Computed values

the (50-51) twin boundary in WC-type TaN by PBEsol + Landauer transport (remark: the same calculation in r2SCAN missed its lab check on pure metals' clean boundaries; a lower structure may exist; sensitive to the cell, as the crystal has few channels) → specific resistance 80.7 fΩ m², mean electron reflection probability 78.4 %, Landauer–Büttiker conductance per unit area 0.009720 ×10¹⁵ S/m²